{"compound": "BeSiB₂N₄", "space_group": "I4̄, tetragonal", "method": "HSE06", "calculated direct gap E_g^dir [eV]": 4.82}
{"compound": "Sc2SbO2", "space_group": "I4/mmm", "system": "(102) surface", "method": "r2SCAN", "surface energy [J/m^2]": 0.80}
{"compound": "HgAl2Te4", "space_group": "I-4", "system": "(100) surface", "method": "r2SCAN+rVV10", "surface energy [J/m^2]": 0.50}
{"compound": "Mg₃₀ZnCrO₃₂", "space_group": "P4/mmm, tetragonal", "method": "r2SCAN+U", "remark": "the magnetic order is undecided", "net spin moment [Bohr magnetons per atom]": 0.06}